Calculated properties

Compound, Space group, System, Method, Modulus of rigidity [GPa], E-modulus [GPa], experiment
orthorhombic B2TiW, Amm2, -, DFT (r2SCAN), 240, 565, -
monoclinic BaPbSn, P2_1/m, -, r2SCAN+rVV10, 20, 51, -
rhombohedral HgNi3O8Xe, R-3m, -, r2SCAN+U, 23, 63, -
TaNbS4, Pmma, -, r2SCAN+rVV10, 33, 82, -
rhombohedral CsInO2, R-3m, -, DFT (r2SCAN), 46, 118, -
cubic CdMn3O4, P-43m, -, r2SCAN+U, 22, 62, -
monoclinic AlO6Ti3, P2_1/c, -, DFT (r2SCAN), 103, 270, -
theta-NTa, P-6m2, no spin, DFT (r2SCAN), 258, 625, "NTa (ε, P-62m): Young's modulus 575.65 GPa (293 K)"